{"formula": "Al4P2AsSb", "sg": "Amm2", "xc": "PBEsol+D3(BJ)", "average electron effective mass [m₀]": 0.27}